{"formula": "ZrCoBi(110) surface", "sg": "#216", "case": "8.8 Å thick layer", "xc": "GGA-PBEsol", "electron affinity [eV]": 3.8}